compound & space group & case & functional & remark & result \\
\hline
an isolated pair of neutral Na and Al atoms & - & lowest electronic state found, spin-unrestricted & scalar-relativistic r²SCAN & - & twice the total spin projection (2S_z) at 0.8 Å 2; twice the total spin projection (2S_z) at 0.9 Å 2; twice the total spin projection (2S_z) at 1 Å 2; twice the total spin projection (2S_z) at 1.1 Å 2; twice the total spin projection (2S_z) at 1.2 Å 2; twice the total spin projection (2S_z) at 1.3 Å 2 \\
Co (cobalt) & P6$_3$/mmc, no. 194 & Mg_Co at the prismatic ⟨a⟩ edge dislocation, slip vector 1/3⟨11-20⟩, slip plane (1-100), dislocation line parallel to [0001], linear defect density 1 per 8.2 Å & r²SCAN on RPBE geometries & this method missed its lab check in other metals; this method wrongly puts fcc cobalt below hcp & segregation energy to the dislocation, sign chosen so that positive means attraction 1.62 eV \\
Ru(0001) (clean surface) & - & reaction HfCp2Cl2 → Hf(C5H5)2Cl* + Cl* (HfCp2Cl2 = dichlorobis(cyclopentadienyl)hafnium) at a full inhibitor layer of butanethiol (bound by BuSH → C4H9S* + ½ H2; 5.7 per nm²), less one molecule per cell,, in-plane cell area 1.57 nm², pressure of the gas 10 Pa & transition-state theory on r²SCAN+rVV10 & not checked against measurements; its electronic state is in doubt; with estimated vibrations & log10 of the frequency factor for reaction of the adsorbed molecule in s⁻¹ at 250 °C 11.6; log k (base 10, k in s⁻¹) for the surface reaction from the adsorbed state at 250 °C -9.8 \\
rutile-phase TiO$_2$ containing 2 Al in place of Ti and 1 vacant O site per 16 formula units & - & lowest-energy configuration found, (101) film coherently strained to RuO$_2$, space group P1, ideal rutile axes & r²SCAN+rVV10 & not checked against measurements; the rutile cell can't hold a distortion that may lower it; for one orientation of the dopants & a 4.597 Å; b 4.466 Å; lattice parameter c 2.951 Å; formula-unit volume 30.29 Å3; maximum lattice angle deviation from 90° 1.0 ° \\
single hydrogen atom at an oxygen vacancy site in a-In$_2$O$_3$ & - & q = +1, d(H–In) = 2.04, 2.08, 2.44 Å, shortest d(H–O) = 2.65 Å & DFT (r2SCAN) & a learned potential made the glass; this method's wavenumbers just missed their lab check & highest harmonic vibrational frequency of H 1008 1/cm; net charge on H by Bader partitioning -0.51 e \\
OH-terminated amorphous Al$_2$O$_3$ (7.2 OH nm⁻²) & - & reaction O-H* + MoO2Br2 → O-MoO2Br* + HBr at a full inhibitor layer of bis(dimethylamino)dimethylsilane (bound by SiMe2(NMe2)2 + H* → SiC4H12N* + C2H7N; 1.8 per nm²), in-plane cell area 1.11 nm², pressure of the gas 10 Pa & transition-state theory on HSE06-D3(BJ)//r²SCAN+rVV10 & not checked against measurements; an unconfirmed saddle; one patch of a glass that a learned potential made; the slab has a lower form; with estimated vibrations & log10 of the net rate per site in s⁻¹ at 250 °C, ignoring competing reactions 3.5; log10 of the net rate per site in s⁻¹ at 400 °C, ignoring competing reactions 3.3; log10 of the net rate per site in s⁻¹ at 550 °C, ignoring competing reactions 2.6 \\
a-In-Zn-O (cation ratio In:Zn = 1:3) & - & Zn atom (bonded to 5 O at 1.94 to 2.15 Å), melt-quench model no. 2, without defects & LAK on r²SCAN geometries & such values missed their lab check; a learned potential made the glass & C_Q(⁶⁷Zn) -14.6 MHz \\
gas-phase reaction Si(NHiPr)(NMe2)3 → Si(NMe2)3 + NHiPr & - & - & a collision-limit estimate on PBE0-D3(BJ) & not checked against measurements & log10 of the upper limit to the high-pressure-limit rate constant (s⁻¹) at 200 °C -25.0; log10 of the upper limit to the high-pressure-limit rate constant (s⁻¹) at 300 °C -16.9; log10 of the upper limit to the high-pressure-limit rate constant (s⁻¹) at 400 °C -11.2 \\
Lu$_5$Ni$_2$In$_4$ & Pbam, no. 55 & structure optimized with r2SCAN, axes chosen so that b > a > c & hybrid DFT (HSE06) & - & resistivity–mean free path product for transport along a, constant-λ approximation 24.8 ×10⁻¹⁶ Ω m²; product of bulk resistivity and electron mean free path for current along b, with constant mean free path 47.6 ×10⁻¹⁶ Ω m²; ρ₀λ product along c (constant mean free path approximation) 12.2 ×10⁻¹⁶ Ω m²; ρλ (constant λ, from direction-averaged σ) 20.9 ×10⁻¹⁶ Ω m² \\
tetragonal germanium dioxide & - & Ge-site Al (AlGe) & DD-RSH-CAM & a lower state may be missing; this method missed its lab check on levels & photoluminescence linewidth at room temperature for recombination of a conduction-band electron with the defect in charge state 0 0.81 eV \\
gas-phase reaction AsCl2 → AsCl + Cl & - & - & a collision-limit estimate on CCSD(T)//PBE0-D3(BJ) & not checked against measurements & log10 of the upper limit to the high-pressure-limit rate constant (s⁻¹) at 200 °C -16.7; log10 of the upper limit to the high-pressure-limit rate constant (s⁻¹) at 300 °C -11.1; log10 of the upper limit to the high-pressure-limit rate constant (s⁻¹) at 400 °C -7.1 \\
β-silicon nitride & - & native N interstitial (N$_\text{i}$), charge state -2, total spin 1/2, approximate point group C1 & r²SCAN on HSE06 geometries & this charge is never the stable one & net spin magnetization summed over all N sites 1.00 electrons; net spin magnetization summed over all Si sites 0.00 electrons \\
bare Rh(111) slab & - & Cl atom (in Cl4Nb; bonded to Nb, and to Rh of the surface; one of 3 alike) of reacted NbCl5 (split into Cl4Nb (on Rh) and Cl (on Rh)), adsorbed at a surface density of 1.01 × 10¹⁴ per cm² & r²SCAN ΔSCF on r²SCAN+rVV10 geometries & not checked against measurements; other products may be lower & chemical shift ΔE$_b$ of the Cl 2p3/2 photoelectron line against its mean position for the different Nb-bonded Cl atoms in NbCl$_5$ vapour, on adding the substrate's work function before adsorption -2.22 eV; initial-state part of the Cl 2p3/2 shift (relative to Cl bonded to Nb in gaseous NbCl5, the mean over its unlike such atoms, after adding the adsorbate-free surface's work function) 0.17 eV; final-state (screening) part of the Cl 2p3/2 shift (relative to Cl bonded to Nb in gaseous NbCl5, the mean over its unlike such atoms, after adding the adsorbate-free surface's work function) -2.39 eV \\
bare monoclinic HfO2(-111) & - & one impact of a neutral 5 eV F atom, incident along the normal, on a line that passes 0.80 Å from O 1.2 Å below the top and 1.59 Å from Hf 1.2 Å below the top, slab at 0 K & RPBE on r²SCAN geometries & not checked against measurements; one trajectory, not a mean & lasting energy change (of the relaxed slab holding the F and whatever left it, at rest, over the untouched slab and the free projectile) -2.66 eV \\
low-density amorphous InGaZnO$_4$ (4.75 g/cm³) & - & O atom (bonded to 1 In and 3 Zn; 3.31 Å from the defect) at an O vacancy (charge 0; the missing O was bonded to 3 In; nearest metals In at 1.7 Å, In at 1.9 Å, In at 2.0 Å, Zn at 3.1 Å and Zn at 3.4 Å) & HSE06 on r²SCAN geometries & such values missed their lab check; a learned potential made the glass & C_Q (e²qQ/h) of ¹⁷O 2.88 MHz \\
clean GaN(11-20) & - & reaction Ge (adatom) + Ga (top layer) → Ge (top layer) + Ga (adatom) (an adatom's exchange into the top layer), 1.14 nm² cell & HSE06-D3(BJ)//r²SCAN+rVV10 & not checked against measurements & E$_{act}$ 1.32 eV; reverse activation barrier E$_a$(rev) 1.88 eV; overall barrier height, largest energy difference between any state and a later, higher one 1.32 eV \\
TiSi2 & Fddd & free-standing 1.7 nm thick (001) film, with a the shortest axis and c the longest, 8 atomic layers, 300 K, current along [1-10] & DFT (r2SCAN) & not checked against measurements & G$_{ball}$/W 10.2 G₀/nm; ballistic electrical conductance divided by cross-section area 0.466 ×10¹⁵ S/m²; area-normalized ballistic conductance relative to bulk 0.748; conductivity relative to bulk at the same constant relaxation time 0.490 \\
atomic N coadsorbed with 23.2 preadsorbed B atoms per nm² on Mo(110) & - & simulation cell of 1.12 nm² in the surface plane & RPBE//rev-vdW-DF2 & the same calculation in rev-vdW-DF2 missed its lab check on clean surfaces & energy of formation from NH$_3$(g) and H$_2$(g) 0.08 eV; change in adsorption energy relative to the clean surface (positive = weaker binding) 0.67 eV \\
cubic diamond (carbon) & - & Br on a lattice site (BrC), charge state +1 & r²SCAN + T-matrix & not checked against measurements & frequency of resonant phonon scattering 7.6 THz \\
amorphous In-Ga-Zn oxide (In:Ga:Zn = 3:1:2) & - & In atom (bonded to 5 O at 2.04 to 2.33 Å), defect-free, quenched sample 3 & DFT (r2SCAN) & such values missed their lab check, which had only other elements; a learned potential made the glass & quadrupole coupling constant C_Q of ¹¹⁵In -294 MHz; asymmetry η$_Q$ of the quadrupole coupling tensor 0.73 \\
2×1 reconstruction of Si(100) with one OH and one H coadsorbed on each dimer and OH at the same end of every dimer in a row & - & reaction O-H* + SiMe3(NMe2) → O-SiMe3* + HNMe2 (SiMe3(NMe2) = (dimethylamino)trimethylsilane), lateral cell area: 1.18 nm² & rev-vdW-DF2//r²SCAN+rVV10 & r2SCAN+rVV10 missed its lab check on barriers & activation barrier from the adsorbed state 0.55 eV; saddle-point energy relative to the isolated reactants -0.26 eV \\
α-cristobalite SiO$_2$(101) slab terminated with NH$_2$ at 4.9 groups/nm² & - & reaction NH2* + BuSH → SBu* + NH3 (BuSH = butanethiol), lateral cell area: 1.63 nm² & r²SCAN+rVV10 & not checked against measurements; the slab has a lower form; the surface is metastable, as it has a lower form & reaction energy from the separated reactants to the separated products 0.00 eV \\
amorphous In-Ga oxide (In:Ga = 1:2) & - & O atom (neighbours Ga at 1.96 Å (which has 5 O), In at 2.11 Å (6 O), In at 2.11 Å (6 O); 3.52 Å from the defect) at an O vacancy holding one H (charge -1; as H on metal; the missing O was bonded to 2 In and 1 Ga; nearest metals Ga at 1.5 Å, In at 2.0 Å, In at 2.4 Å, Ga at 3.0 Å and Ga at 3.4 Å) & LAK ΔSCF on r²SCAN geometries & not checked against measurements; a learned potential made the glass; metals trap two of the electrons, and in HSE06 such forms are almost never as stable as charge +1; without the cell's charged background, about 0.2 eV higher per unit of positive charge & O 1s core-level binding energy shift relative to the O average in the defect-free film -1.13 eV \\
rutile TiO2 with 4 Si for Ti in 8 formula units & - & one quasi-random cell, stress-free, space group Cm, the ideal rutile cell's axes a ≤ b & PBEsol on r²SCAN+rVV10 geometries & not checked against measurements & average Born effective charge of O along the a axis -2.41 e; mean Born charge of oxygen in the b direction -2.41 e; average dynamical effective charge of oxygen in the c direction -2.81 e \\